First-principles data

m-ZrO2(-111) fluorinated to 18.0 F per nm², reaction Zr* + F* + NH3(g) → Zr(NH2)* + HF(g) at a top Zr atom (originally bonded to 6 F; already out on the surface, 6.4 Å from its lattice site), reconstructed surface, 1.33 nm² cell by HSE06-D3(BJ)//r2SCAN+rVV10 (remark: not checked against measurements; includes a rearrangement of the surface; the surface has many rebuilt forms, and lower ones may exist; the surface is metastable, as it has a lower form) → reaction energy of the ligand's uptake 0.92 eV